## a Ge vacancy with added 3 H near the interface of pseudomorphic Si0.5Ge0.5 on Si(001), 3.5 Å into the Si0.5Ge0.5 from interface 1
HISS results
remark: one site in one model; shallow levels aren't counted
stable charge with the Fermi level at the VBM of Si0.5Ge0.5: 0.00 e
stable charge with the Fermi level at the CBM of Si0.5Ge0.5: -1 e

## Si vacancy near the SiO2/relaxed Si0.5Ge0.5(001) interface, 3.3 Å into the Si0.5Ge0.5 from interface 2, at a site bonded to 2 Ge + 2 Si
HSE06 results
remark: one site in one model; shallow levels aren't counted; a nearby site is lower; a lower state of another sort isn't counted; includes a wider rearrangement of the stack
stable charge with the Fermi level at the VBM of Si0.5Ge0.5: 0.00 e
stable charge with the Fermi level at the CBM of Si0.5Ge0.5: -2 e